Computed values

Sr₈Cr₇TeO₃₂ in #1 by r2SCAN -> average volume per atom 14.5 A^3/atom
HgZn4Se5 in R3m by HSE06 with spin-orbit coupling where it matters, averaged at 300 K, over all directions -> average hole effective mass (HSE06) 0.55 m_0